Calculated properties

[r2SCAN] MgZnO2 (Pmc21), interstitial P, an ordered alloy (remark: the spin is unsure; a lower state may be missing; this charge state isn't settled): on-site magnetic moment of P in the 0 charge state, integrated over the PAW sphere = 0.31 μB